Simulation summary

Formula & Theory & Remark & Result \\
\hline
gas-phase reaction TaH5 + HF → TaH4F + H2 & transition-state theory on ωB97M(2)//PBE0-D3(BJ) & not checked against measurements; the reactants first form a complex; the barrier from the reactants' complex may be much higher & base-10 logarithm of the per-molecule reaction rate in s⁻¹ at 300 °C and p(co-reactant) = 100 Pa 6.7; base-10 logarithm of the per-molecule reaction rate in s⁻¹ at 400 °C and p(co-reactant) = 100 Pa 6.2 \\
gas-phase reaction V(OEt)4 + H2O → V(OH)(OEt)3 + EtOH & transition-state theory on ωB97M-V//PBE0-D3(BJ) & not checked against measurements; the barrier from the reactants' complex may be much higher & base-10 logarithm of the per-molecule reaction rate in s⁻¹ at 200 °C and p(co-reactant) = 100 Pa -0.9; base-10 logarithm of the per-molecule reaction rate in s⁻¹ at 300 °C and p(co-reactant) = 100 Pa -0.5; base-10 logarithm of the per-molecule reaction rate in s⁻¹ at 400 °C and p(co-reactant) = 100 Pa -0.2 \\